Simulation summary

MgZnSe2 in P-4m2, Al on Mg's site, an ordered alloy, in the growth that favours it most, with chemical potentials relative to the elements of -0.1 eV for Al and -1.29 eV for Mg / r2SCAN+rVV10 with HSE06 band edges + a hydrogenic model with r2SCAN's band mass (remark: not checked against measurements) / formation energy E_f of the defect with charge 0 for a Fermi level at the top of the valence band 0.91 eV
rhombohedral TiZrPb2O6 in R3m, rhombohedral, N(O), on the 9b site with 1 Zr + 1 Ti + 1 Pb neighbours at a mean 2.19 Å, with the pure elements as reservoirs / HSE06 (remark: not checked against measurements) / formation energy E_f of the defect with charge +4 for a Fermi level at the top of the valence band -0.50 eV
zircon-type HfSiO4, K(Si), in the growth that favours it most, with chemical potentials relative to the elements of -2.91 eV for K and -7.1 eV for Si / r2SCAN with HSE06 band edges (remark: not converged with the cell's size; not checked against measurements) / formation energy E_f of the defect with charge +3 for a Fermi level at the top of the valence band 4.41 eV / formation energy E_f of the defect with charge +2 for a Fermi level at the top of the valence band 5.07 eV / formation energy E_f of the defect with charge +1 for a Fermi level at the top of the valence band 6.39 eV / formation energy E_f of the defect with charge 0 for a Fermi level at the top of the valence band 8.70 eV / formation energy E_f of the defect with charge -1 for a Fermi level at the top of the valence band 11.11 eV / formation energy E_f of the defect with charge -3 for a Fermi level at the top of the valence band 17.39 eV
cubic AlIn3As4 in P-43m, cubic, K(Al), an ordered alloy, in the growth that favours it most, with chemical potentials relative to the elements of -1.23 eV for K and -1.1 eV for Al / r2SCAN+rVV10 with HSE06 band edges + a polaron self-interaction correction (remark: not converged with the cell's size; not checked against measurements) / formation energy E_f of the defect with charge -1 for a Fermi level at the top of the valence band 3.48 eV / formation energy (E_F = E_g/2) 2.96 eV
alpha-quartz GeO2 in P3121, Sc on Ge's site, in the growth that favours it most, with chemical potentials relative to the elements of -8.32 eV for Sc and -3.08 eV for Ge / r2SCAN with HSE06 band edges (remark: not checked against measurements) / formation energy E_f of the defect with charge +1 for a Fermi level at the top of the valence band 1.97 eV / formation energy E_f of the defect with charge -1 for a Fermi level at the top of the valence band 5.42 eV / formation energy (E_F = E_g/2) 2.68 eV
rutile MgF2 in P42/mnm, tetragonal, vanadium on the magnesium site, in the growth that favours it most, with chemical potentials relative to the elements of 0 eV for V and -2.34 eV for Mg / r2SCAN with HSE06 band edges (remark: an unsure finite-size correction; not checked against measurements) / formation energy E_f of the defect with charge +3 for a Fermi level at the top of the valence band -7.16 eV / formation energy E_f of the defect with charge +2 for a Fermi level at the top of the valence band -7.24 eV
normal spinel Al2MgO4, K(i), in the growth that favours it most, with chemical potentials relative to the elements of -0.03 eV for K / r2SCAN with HSE06 band edges (remark: a lower state may be missing; not checked against measurements) / formation energy E_f of the defect with charge +1 for a Fermi level at the top of the valence band 2.09 eV / formation energy (E_F = E_g/2) 5.68 eV
wurtzite CdS in P63mc, hexagonal, Au(i), in the growth that favours it most, with chemical potentials relative to the elements of 0 eV for Au / r2SCAN+rVV10 with HSE06 band edges + a hydrogenic model with r2SCAN's band mass (remark: a lower state may be missing; not checked against measurements) / formation energy E_f of the defect with charge 0 for a Fermi level at the top of the valence band 2.21 eV